ordered Mg$_{0.25}$Zn$_{0.75}$O in #121; GGA-PBE; lattice constant a 4.614 Å; lattice constant c 9.226 Å; density 4.810 g/cm³; mean distance to the nearest neighbour 1.991 Å; shortest distance from O to its first shell of neighbours 1.985 Å; longest distance from O to its first shell of neighbours 2.002 Å
NiCu$_{2}$Al in #216, at 3 GPa; PET-MAD-S 1.6 (machine-learned potential); volume 11 Å³/atom